Q: What does r2SCAN give for LaY₅As₃P₃ [Cm, no. 8]?
A: The E_f is -1.84 eV atom⁻¹.